Simulation summary

| crystal | space group | case | theory | remark | result |
|---|---|---|---|---|---|
| hydroxylated m-HfO₂(1̄11) with terminal and bridging OH coverages of 2.3 and 2.3 nm⁻² | - | surface O atom (bonded to Hf, and to Ta of the adsorbate; accepting an H bond from O; level with the adsorbate-free surface's top heavy atom) beside the adsorbed product of the step O-Ta(NtBu)(NEt2)2* + H2O → O-Ta(NtBu)(NEt2)(OH)* + HNEt2 (earlier: Ta(NtBu)(NEt2)3 binds at O-H and loses NEt2 as HNEt2), surface coverage 0.76 nm⁻² | r2SCAN on r2SCAN+rVV10 geometries | the product may have lower forms | Bader charge on O in the ground state -1.19 e; q_Bader(O) with the core hole (hole charge included) -0.73 e |
| β-Ga₂O₃ | C2/m, monoclinic | Li interstitial adjacent to a Be atom occupying a Ga lattice site, charge 0, on the Ga site with 4 O at 1.84 to 1.87 Å, atom: O with 1 Be at 1.59 Å, 1 Li at 1.79 Å and 2 Ga at 1.97 Å, 1.6 Å from the defect | DFT-r2SCAN | - | ground-state Bader charge of O -1.48 e; change in O Bader charge relative to the perfect crystal -0.18 e |